Simulation summary

crystal	space group	case	theory	remark	result
CuInF4	R-3m	-	r2SCAN+rVV10	doubtful	average DOS within approximately ±0.2 eV of the Fermi level 0.306 states/eV per atom; spin polarization around the Fermi energy -83.42 %
rhombohedral K4HgAs2 (potassium mercury arsenide)	R-3m	-	PBEsol	-	compression modulus 16 GPa
orthorhombic Ge3S2Se	Immm	-	PET-OMat-S (machine-learned potential)	-	average volume per atom 21 Å³ per atom
rhombohedral BiAlO3 (bismuth aluminum oxide)	R-3c	-	PBE+D3(BJ)	-	electron effective mass m* 0.47 m_e
rhombohedral ScInGaAlO6	R3	-	rev-vdW-DF2	-	computed lowest direct bandgap 3.161 eV
B-Ta2O5	C2/c	-	vdW-DF-cx	-	hole effective mass (harmonic mean over directions) 4.325 m_e
hexagonal SrReO3 (strontium rhenium oxide)	P63mc	-	PW91	-	average DOS within approximately ±0.2 eV of the Fermi level 0.446 states/eV per atom
monoclinic In2GaAlO6 (indium gallium aluminum oxide)	Cm	under biaxial strain of -2.4% in the (100) plane	mBJ	-	electron effective mass m* 0.36 m_e
Sr2CuSbO6	Fm-3m	+2% uniaxial strain along [001]	MACE-MPA-0 (machine-learned potential)	-	average volume per atom 13 Å³ per atom
Ba2RuSnO6	P4/mmm	-	HSEsol	doubtful	largest single-site spin moment (m_max) 1.120 μ_B
GeSiO4	Cmmm	at 8 GPa	PBE	-	electron effective mass m* 0.35 m_e
Ta3WN4	Imm2	-	r²SCAN	-	average volume per atom 11 Å³ per atom
monoclinic CrFeB8 (chromium iron boride)	C2/m	-	PET-OMat-S (machine-learned potential)	-	average volume per atom 7 Å³ per atom
cubic intermetallic RbTl2Bi	Fm-3m	keeping the KTl2Bi lattice	PBE	-	min. optical phonon freq. at Γ (imag. as negative) 56.45 1/cm
hexagonal intermetallic Co2Au	P63/mmc	P = 6 GPa	LDA	-	average DOS within approximately ±0.2 eV of the Fermi level 1.633 states/eV per atom; spin polarization around the Fermi energy -79.38 %; largest single-site spin moment (m_max) 1.774 μ_B
orthorhombic Pb5S2Se2Te	Amm2	-	PBE	-	energy difference ΔE with respect to the I4mm arrangement having 60% dissimilar-atom pairs 0.734 meV/atom
orthorhombic In5Al2NAs6	Imm2	-	PET-OMAD-S+D3(BJ) (machine-learned potential)	-	compression modulus 70 GPa
tetragonal Si2CO2	I-4m2	-	MACE-MPA-0+D3(BJ) (machine-learned potential)	doubtful: it relaxed to a cell whose proportions differ from the given one's by over 8%	compression modulus 78 GPa
Ba2N	R-3m	-	r2SCAN+D3(BJ)	-	average DOS within approximately ±0.2 eV of the Fermi level 0.530 states/eV per atom; avg. Fermi velocity vF 3.091 10⁵ m/s
trigonal MnZn4S5 (manganese zinc sulfide)	P3m1	+4.5% [0001]/[1-100] shear strain	LDA	-	computed band gap 0.2 eV
NiZnSe2	R-3m	-2.4% biaxial strain in the (0001) plane, other dimensions held	PBE	-	min. optical phonon freq. at Γ (imag. as negative) 84.76 1/cm
tetragonal Ba2ZrTiO6 (barium zirconium titanium oxide)	P4/mmm	under biaxial strain of -1.5% in the (001) plane	rigid-ion Morse (force field)	-	average volume per atom 14 Å³ per atom
cubic PtNiSi (platinum nickel silicide)	F-43m	P = 15 GPa	PBE	without LO-TO splitting	ω_max(Γ) 306 1/cm
Ta3Nb2C5	Cm	-	optB88-vdW	-	average DOS within approximately ±0.2 eV of the Fermi level 0.794 states/eV per atom